[PBE0-D3(BJ)//ωB97X-D3(BJ)] gaseous ZrF4(NMe3), name: tetrafluoro(trimethylamine)zirconium (remark: not checked against measurements; the ion is at best metastable): anion vertical detachment energy = 0.88 eV
[DFT-PBEsol] perovskite SrTiO3 with 1 Hf for Ti in 4 formula units, (110) film at +2% biaxial strain, space group P1, pseudocubic axes a ≤ b, single domain at 0 K and fixed strain (remark: the same calculation in r2SCAN+rVV10 missed its lab check; for one orientation of the dopants; seems to include a switch that may be irreversible; the cell is polar, so this may be a frozen ferroelectric's response; omits the quantum motion that keeps real SrTiO3 non-polar): permittivity between fields of ±1 MV/cm (normal to the film) = 147, polarization induced by 1 MV/cm (normal to the film, in the stiffer sense) = 6.72 μC/cm², energy density stored at 1 MV/cm (normal to the film, in the stiffer sense) = 3.39 J/cm³
[DFT (r2SCAN)] cubic ZnSe (space group #216), (111) intrinsic stacking fault, free-electron density of 2×10²⁰ /cm³ (remark: not checked against measurements): fault energy = 21.2 mJ/m²
[CCSD(T)//ωB97X-D3(BJ)] dissociation of YCl2(SH) into YCl(SH) and Cl in the gas phase (remark: not checked against measurements): bond dissociation energy at 0 K = 5.36 eV
[r2SCAN molecular dynamics] rearranged form of amorphous SiO2 with F, one impact of a neutral 15 eV Ar atom, incident along the normal, aimed at a point 0.1 Å from the highest Si atom, on a line that passes 0.89 Å from F 0.8 Å above the top and 0.10 Å from Si 0.4 Å below the top, slab at 0 K (remark: one trajectory, not a mean; a learned potential made the glass): greatest depth of the Ar (below the host's highest atom, negative above it) = -1.19 Å, closest approach of the projectile to any F atom = 1.79 Å, closest approach of the projectile to any O atom = 2.08 Å, closest approach of the projectile to any Si atom = 2.02 Å
[harmonic transition-state theory on rev-vdW-DF2] the reaction Ru(acac)2(CO)2* + H* → Ru(acac)(CO)2* + Hacac* on Ru(0001), Hacac: acetylacetone (enol), acac: acetylacetonate (remark: this method missed its lab check on barriers; a lower path, on which other bonds change too, may exist; only an estimate, as no saddle converged): log10 of the forward rate constant in s⁻¹ (200 °C, per site at unit coverages) = 2.4, log10 of the forward rate constant in s⁻¹ (300 °C, per site at unit coverages) = 4.5, log10 of the forward rate constant in s⁻¹ (400 °C, per site at unit coverages) = 6.0, log10 of the backward rate constant in s⁻¹ (300 °C, per site at unit coverages) = -3.7
[optB88-vdW//r2SCAN+rVV10] bare Cu(111), reaction [C5HF6O2]* + Hf(NMe2)4 → NMe2* + [C5HF6O2]Hf(NMe2)3* (Hf(NMe2)4 = tetrakis(dimethylamido)hafnium) at a full inhibitor layer of hexafluoroacetylacetone (enol) (bound by Hhfac → C5HO2F6* + ½ H2; 2.7 per nm²), 1.48 nm² cell (remark: not checked against measurements; from a constrained structure, not a true saddle): transition-state energy (relative to the separated reactants) = 0.61 eV, activation barrier (from the adsorbed state) = 1.44 eV
[r2SCAN+rVV10] otherwise clean buckled-dimer Ge(100)-p(2×2) slab with adsorbed atomic S, coverage of 0.78 × 10¹⁴ cm⁻²: net Bader charge on the adsorbate = -0.73 e, vacuum level shift on adsorption = 0.22 eV, magnitude of the adsorbate's Hirshfeld spin moment = 0.00 μB
[hybrid DFT (HSE06)] Si2N2O (space group Cmc21), Ni on Si's site, in its lowest form at each charge (remark: the supercell may bias an open shell's anisotropy; not checked against measurements): slope of the formation energy with tensile biaxial strain in the (001) plane (charge -1, Fermi level at the valence band top) = -151 meV/%, slope of the formation energy with tensile strain under uniaxial stress along [100] (charge -1, Fermi level at the valence band top) = -86 meV/%
[rev-vdW-DF2] SiHBr2* on ScSi(010) (Sc/Si termination, cell with c < a < b) (remark: the program warned about an electronic state; an adsorbate has partly split; some starts fell apart, so it may be short-lived): net Bader charge on the adsorbate = -1.19 e, work function change on adsorption (one adsorbate per 1.16 nm²) = 1.24 eV, highest harmonic wavenumber of the adsorbate = 1663 cm-1
[optB88-vdW//r2SCAN+rVV10] wurtzite CoO(0001) with 5.7 bridging OH per nm² (a model of cobalt's native oxide), reaction O-H* + Hf(NMe2)4 → O-Hf(NMe2)3* + HNMe2 (Hf(NMe2)4 = tetrakis(dimethylamido)hafnium) at a full inhibitor layer of acetic acid (bound by AcOH + OH* → C2H3O2* + H2O; 5.7 per nm²), less one molecule per cell,, 1.40 nm² cell (remark: not checked against measurements; this method nearly closes the oxide's gap): transition-state energy (relative to the separated reactants) = 0.30 eV, activation barrier (from the adsorbed state) = 1.36 eV, reaction energy (from the separated reactants to the adsorbed products) = -0.58 eV, reaction energy (from the separated reactants to the separated products) = -0.74 eV
[r2SCAN+rVV10] rock-salt MgO with 1 Be for Mg in 16 formula units, (111) film at -1% biaxial strain, space group Cm (remark: not checked against measurements): share of O in the valence band edge = 0.98, share of O in the conduction band edge = 0.50, share of Mg in the conduction band edge = 0.43, share of Be in the conduction band edge = 0.07